Simulation summary

Within r²SCAN, Th₃CsS₄ (space group R-3m) is found to have a ρ_calc of 7.41 g/cc, a formation energy with respect to competing phases of -7 meV atom⁻¹, an energy of cohesion of 5.80 eV atom⁻¹ and a N(E_F) of 0.49 per eV per atom.